DFT results

Task: estimate the r2SCAN+rVV10 result for a polar Pca2_1 Hf$_{0.5}$Zr$_{0.5}$O$_{2}$(001) slab between the Ti faces of two TiN(111) electrodes shorted together (8 cation planes thick, ordered alloy, rock-salt TiN strained to fit the film, single domain, polarization counted from cubic fluorite, with Ga in place of all the outermost cations and 1/2 O removed for each outermost cation at its top interface, polarized away from the top interface, at the interface that the polarization points toward) (remark: not checked against measurements; an interface reacted; the film became distorted at an interface; the film reconstructed here).
Answer: N$_{contacts}$/A for O(film)–Ti(electrode) 22.7 per nm², minimum distance between O in the film and Ti in the electrode 2.09 angstrom, interatomic distance averaged over O(film)···Ti(electrode) contacts 2.18 angstrom, N$_{contacts}$/A for Hf(film)–Ti(electrode) 11.4 per nm², minimum distance between Hf in the film and Ti in the electrode 2.87 angstrom and interatomic distance averaged over Hf(film)···Ti(electrode) contacts 3.21 angstrom